DFT results

the pre-reaction complex for the gas-phase abstraction reaction NbI5 + SiCl3 → NbI4 + SiCl3I (2S+1 = 2) was studied in ωB97M-V//ωB97X-D3(BJ) (remark: not checked against measurements), where its enthalpy at 298 K with respect to the infinitely separated reactants equals -20.9 kJ/mol.
Within HSE, a F-for-O substitution neighboring an Al-for-Ge substitution (F_O–Al_Ge) in alpha-quartz GeO2 (lowest-energy configuration for each charge state) (remark: not checked against measurements) is found to have a relaxation volume of the defect with charge 0 of 5.0 Å³, a rate of change of formation energy with (001) in-plane biaxial tensile strain at charge 0 of -19 meV/%, a rate of change of the formation energy with uniaxial-stress tensile strain along [100], q = 0, lowest value over orientations of -19 meV/% and a rate of change of the formation energy with uniaxial-stress tensile strain along [100], q = 0, highest value over orientations of 3 meV/%.
A C atom (in C4H10Al; bonded to 2 H, C and Al; one of 2 alike) of reacted AlEt3 (split into C4H10AlF (with F from the slab, on F) and C2H5 (on Si)) on β-Si3N4(0001):F,NH (6.0 and 6.0 nm⁻²) (0.67 nm⁻² coverage) was studied in PBEsol ΔSCF on r2SCAN+rVV10 geometries (remark: its lab check passed, but had no case like this; other products may be lower), where its binding energy Eb of the carbon 1s level with respect to the vacuum level of the surface without adsorbates (calibrated to one measured line) equals 288.68 eV.
Within HSE06 on r2SCAN geometries, AlP:O (F-43m, N_O = 7.6×10²⁰ cm⁻³, 3.12% of P sites) (regular array of uncharged dopant atoms, r2SCAN-optimized cell of the undoped host, site point group 3m, spin-orbit effects omitted) (remark: not checked against measurements) is found to have an atom-projected weight of O at the conduction band edge EC of 1.4 % and a conduction band edge spin splitting (minority minus majority) of -0.097 eV.
Within DFT-LDA, bilayer In2S3 in the α-In2Se3 structure, fourfold sides facing inward, on the sliding path from AcBbA BcCaB to AcBbA CaAbC stacking (εxx = εyy = -2%, atomic planes listed from the bottom, A/B/C for anions and a/b/c for cations) (remark: the same calculation in r2SCAN+rVV10 missed its lab check; a layer's own planes slip at some shifts, so it may keep its form only by symmetry) is found to have a shear soliton width (Frenkel-Kontorova model) of 3.66 nm.
The etch step PF3(g) → F (on 1 Ge) + PF2 (on 1 Ge) (PF3 breaking its P-F bond) on bare Ge(111), with adatoms and rest atoms (2×2) (1.66 nm² slab model) was studied in r2SCAN+rVV10 (remark: not checked against measurements; a lower path may exist), where its intrinsic activation barrier (referenced to the adsorbed reactants) equals 1.02 eV, its TS energy relative to isolated reactants equals 0.70 eV, its backward activation energy Ea,b equals 0.89 eV and its overall Ea (max. rise from any state to a later state) equals 1.02 eV.
Within PBEsol on r2SCAN geometries, Ni_i in amorphous Hf2Si2O5N2 (net charge +2, Fermi energy at midgap, cell average over ground-state sites) (remark: not checked against measurements; a learned potential made the glass) is found to have an incorporation energy with respect to bulk Ni of 2.18 eV and an incorporation energy relative to an isolated Ni atom of -3.28 eV.
PF3-precovered Ir(111) (2.9 PF3 per nm²) with adsorbed OH (lateral cell area: 1.03 nm²) was studied in rev-vdW-DF2, where its shortest adsorbate-to-substrate O–Ir bond distance equals 2.15 Å and its O–H bond length in the adsorbate equals 0.98 Å.
An O atom (neighbours Ga at 1.83 Å (which has 4 O), In at 2.09 Å (5 O), In at 2.19 Å (5 O)) in reduced-density amorphous InGaZnO4 (ρ = 5.53 g cm⁻³) (defect-free quenched configuration #5, spectral broadening 1 eV, measured ZnO peak used as the energy calibration standard) was studied in LAK with a full core hole on r2SCAN geometries (remark: not checked against measurements; a learned potential made the glass), where its X-ray absorption cross-section σ at O K-edge peak 1 of 3 equals 0.83 Mb, its σ_peak (O K-edge, 2nd of 3 peaks) equals 0.98 Mb and its O K-edge XANES intensity at the top of peak 3 of 3 (as a cross section) equals 0.34 Mb.
Within DD-PBE0 on HSE06 geometries, a Cu interstitial defect neighboring a C-for-O substitution (Cu_i–C_O) in baddeleyite-type HfO2 (q = 0, S = 1/2, 4-fold coordinated O site with a mean Hf–O distance of 2.20 Å, approximate C1 symmetry) is found to have a total carbon spin population of 0.61 electrons, a total copper spin population of 0.11 electrons, a total hafnium spin population of 0.10 electrons and a total oxygen spin population of 0.17 electrons.
the reaction Si2H6* → SiH3SiH2* + H* on Rh(111) precovered with 11.9 F per nm² (1.01 nm² cell) was studied in r2SCAN+rVV10//rev-vdW-DF2 (remark: the same calculation in rev-vdW-DF2 missed its lab check on clean surfaces' barriers; an adsorbed state may be short-lived; it may split as it lands; the saddle has no imaginary mode on a rigid slab; the slab's lower magnetic state isn't used; a reactant or product has no intact minimum), where its intrinsic activation energy of the surface step, from the adsorbed reactant equals 0.14 eV.
Al(CH3)2Cl + SiH(CH3)3 → AlH(CH3)2 + SiCl(CH3)3 (gas-phase ligand exchange) was studied in PW6B95-D3(BJ)//ωB97X-D3(BJ) (remark: not checked against measurements), where its ΔH_rxn at 298 K equals 58.9 kJ/mol.
The reaction Si-N + HCl → Si-Cl + H-N of one molecule with one Si-N bond in amorphous Si4O5N2 network (IS, molecule in place beside a typical 1.73 Å Si–N bond, Si site with 2 O and 2 N, leaving N bonded to 3 Si at 123° and 125° to the bond) was studied in r2SCAN+rVV10 (remark: a learned potential made the glass), where its QTAIM charge of the attacked Si center equals 3.19 e, its Bader charge on the leaving N atom equals -2.32 e, its net atomic charge of the molecule's Cl from Bader analysis equals -0.39 e and its q_Bader(transferred H) equals 0.38 e.
Within PBEsol ΔSCF on r2SCAN geometries, a H interstitial defect neighboring a vacant O site (H_i–Va_O) in ZrSiO4 in I4_1/amd (charge +1, atom: Si with 1 H at 1.52 Å and 3 O at 1.61 Å, 1.5 Å from the defect) (remark: such values missed their lab check; the H fills the vacancy; the frozen core may make Si's shifts 10 to 20% too large) is found to have a Si 2p core-level shift relative to the perfect crystal of 0.38 eV.
Within optB88-vdW on rev-vdW-DF2 geometries, an ordered monolayer of the phosphonic acid C11H26NO3P (R-PO(OH)2 → RPO3H* + ½ H2, R = 11-aminoundecyl) on adsorbate-free Ag(111) surface (3.47 × 10¹⁴ molecules/cm², 1 per cell) (remark: this kind of calculation missed its lab check; such changes were mostly too negative; noisy by about 0.05 eV) is found to have a work function difference (coated minus uncoated) of -1.16 eV.
Within rev-vdW-DF2//r2SCAN+rVV10, the reaction O-Ru(C5H5)* + O3 → O-Ru(C5H5O3)* (oxidant's insertion; following O-H* + RuCp2 → O-Ru(C5H5)* + CpH; the grafted Ru is bonded to one O and one OH of the surface) on α-cristobalite SiO2(101) with 4.9 single silanols per nm² (1.63 nm² cell) (remark: not checked against measurements; a barrierless path may exist; a spin crossing wasn't calculated; its electronic state is in doubt; one determinant describes ozone poorly; the surface has already gained unpaired spins) is found to have a transition-state energy relative to the adsorbed state of 0.84 eV.